[r²SCAN+U] Zn4TiO5 in Pmn21: net moment = 0.0 μB per atom
[r²SCAN+rVV10] Sn5Te4 in P4/nmm: energy of formation = -0.2 eV per atom
[r²SCAN+rVV10] IrO(O2)F in Immm: density = 7.00 g/cm³, energy above competing phases = 209 meV/atom, cohesive energy = 4.09 eV/atom, states at Fermi level = 0.18 per eV per atom
[r²SCAN+rVV10] ScIn3Se6 in Pmm2: theoretical band gap = 0.8 eV
[r²SCAN] Li6Mn2ON2S in P4bm: theoretical band gap = 1.1 eV
[r²SCAN] Ca3N2 in C2/m: theoretical least direct gap = 1.99 eV [expt.: Ca3N2 (α, anti-bixbyite, Ia-3): band gap = 1.55 eV]
[r²SCAN+rVV10, by a search for non-collinear orders] Mn(SCN)2 in C2/m: net moment with spins free to turn = 0.00 μB per formula unit
[r²SCAN] NaLi2Ti3H3F18 in P1: net moment = 0.0 μB per atom
[r²SCAN] Ti3Ta3N5 in P63mc: volume = 11 Å³ per atom
[GLLB-SC] orthorhombic LiGaSe2: theoretical excess of the least direct gap over the band gap in GLLB-SC = 0.00 eV
[r²SCAN+rVV10] NiSi2S5 in C2/m: largest atomic moment = 1.43 μB, magnetisation = 0.00 T, lead of parallel spins over the best other order = -2 meV per magnetic atom
[GGA-PBEsol] Mn3Ga2Si4 in Cmcm: net moment = 0.0 μB per atom
[r²SCAN] Au2GeMoO6 in C2: net moment = 0.0 μB per atom
[r²SCAN] Fe6C in P-3m1: net moment = 2.2 μB per atom
[r²SCAN] HfAuIn in F-43m: energy of formation = -0.5 eV per atom
[r²SCAN] InTa2N2 in P21/c: density = 12.24 g/cm³, energy above competing phases = 68 meV/atom, cohesive energy = 6.60 eV/atom, states at Fermi level = 0.19 per eV per atom